Calculations on the Ti-H pair (Ti_Hf–H_i) in orthorhombic HfO2 (Pca21) (charge 0, spin 1/2, about C1 symmetry, nucleus: O with 1 Ti at 2.09 Å and 3 Hf at 2.11 to 2.21 Å, 2.09 Å from the atom with the most spin) with PBEsol on HSE06 geometries (remark: the electron may be partly the host's own) yield an isotropic ¹⁷O HFCC of 2.72 MHz, a uniaxial hyperfine constant b of the oxygen-17 nucleus (A∥ = a + 2b) of -1.76 MHz, a nuclear quadrupole coupling constant of ¹⁷O of -1.30 MHz and an integrated spin magnetization in the atom's Voronoi volume of 0.009 electrons. With RPBE//rev-vdW-DF2, we obtain for the reaction RhCp(CO)* → Rh(Cp)* + CO* on Rh(100) (remark: this method puts whole depositions too far uphill; a ligand is bound by another atom than usual; an adsorbate's ring lies on the surface, and has nearly left its metal) a ΔE_rxn (species adsorbed separately) of -0.85 eV. Calculations on interstitial H near the interface of Si4O5N2 on Si(001) (0.0 Å into the amorphous Si4O5N2 from interface 1, bonded to 1 Si at charge +1, bonded to 1 Si at charge -1, Fermi level at the VBM of Si, against H2 molecules) with HISS (remark: one site in one model; includes a wider rearrangement of the stack; not converged with the cell's size; not checked against measurements) yield a ΔEf, charge state -1 of 1.04 eV. With PBEsol, we obtain for a homoepitaxial Pt adatom at a close-packed step on Pt(100) (remark: the same calculation in r2SCAN+rVV10 missed its lab check on barriers) a terrace migration energy for hopping, upper terrace of 1.140 eV, an energy barrier for hops parallel to the step, at its lower edge of 0.759 eV, a barrier for adatom descent by rolling over the step edge, from the upper-edge site of 1.284 eV, an Ehrlich–Schwoebel barrier for hopping (step-descent saddle energy minus terrace saddle energy) of 0.072 eV, an activation energy for step descent via the exchange mechanism, starting at the upper edge of 1.028 eV and a Schwoebel barrier for exchange at the step edge (descent saddle less terrace saddle) of -0.183 eV. Calculations on Au on Ga's site in zinc-blende GaSb (F-43m) (with the pure elements as reservoirs) with r²SCAN+rVV10 with HSE06 band edges (remark: an unsure finite-size correction; not checked against measurements) yield a midgap formation energy of 1.33 eV and a most stable charge state with the Fermi level at midgap of -2 e. With r²SCAN on r²SCAN+rVV10 geometries, we obtain for a surface Ta atom (bonded to H and 3 N; level with the adsorbate-free surface's top heavy atom; one of 3 alike) beside reacted iPrOH (split into C3H7O (on Ta) and H (on Ta)) on bare θ-TaN(0001), ending in Ta (coverage 1.12 per nm²) (remark: the surface is metastable, as it has a lower form; other products may be lower) a Ta Bader charge (ground state) of 0.98 e and a final-state Bader charge of Ta, including the core-hole charge of 0.32 e. Calculations on Fe on Ga's site next to interstitial N in wurtzite GaN (P63mc) (charge -1, spin 3/2, about Cs symmetry, nucleus: N with 3 Ga at 1.91 Å and 1 Fe at 2.10 Å, 2.1 Å from the atom with the most spin) with r²SCAN on HSE06 geometries yield a CQ(¹⁴N) of -1.11 MHz and an integrated spin magnetization in the atom's Voronoi volume of 0.082 electrons. Calculations on interstitial C in wurtzite BeO (P63mc) with HSE06 (remark: a lower state may be missing; this method missed its lab check on levels) yield a ZPL energy for hole capture by the -1 charge state of 5.54 eV, a Franck-Condon shift dFC for capture of a hole by a center of charge -1 of 1.74 eV, an average phonon energy ⟨ħω⟩ for hole trapping at a defect of charge -1 of 111 meV, a lower bound to the Huang-Rhys S factor for hole capture at a centre in charge state -1 of 15.8, a classical hole capture barrier (q = -1) of 2.06 eV and a PL peak position for radiative hole capture by the -1 charge state of 3.79 eV. With RPBE, we obtain for a single hydrogen atom on the (100) face of gold (remark: not checked against measurements) an energy of adsorption from the free atom (negative for stable adsorption) of -2.069 eV. With ωB97M-V//ωB97X-D3(BJ), we obtain for the gas-phase ligand exchange Cu(dmap)2 + SiH2Cl2 → CuH(dmap) + SiHCl2OCH(CH2N(CH3)2)(CH3) (dmap: 1-dimethylamino-2-propoxide) an Eckart transmission coefficient for the highest-energy transition state at 100 °C of 1, an Eckart transmission coefficient for the highest-energy transition state at 200 °C of 1, an Eckart transmission coefficient for the highest-energy transition state at 300 °C of 1 and an Eckart transmission coefficient for the highest-energy transition state at 400 °C of 1. With r²SCAN+rVV10, we obtain for a single Ag adatom at a close-packed step of fcc Co(100) an energy change on moving from the terrace to the foot of the step of -0.535 eV. With HSE06, we obtain for the Te-Te pair (Te_Si–Te_Si) in diamond cubic Si (in its lowest form at each charge) (remark: a charge isn't stable at this strain) a strain-induced change in formation energy of the defect in charge state 0, most favourable orientation, (001) biaxial strain of +2% of -487 meV.